Compound, Space group, System, Method, Remark, Substitution energy [eV]
Pd7 Sn1, "Fm-3m, No. 225", "Pb incorporated on the Sn sublattice, substituted fraction x = 1/4", revTPSS, doubtful: it includes the strain energy of another functional's geometry, 1.2
kesterite Cu2ZnGeTe4, -, "W incorporated on the Cu sublattice (site 2 of 2), substituted fraction x = 1/8", DFT (r2SCAN), -, 3.2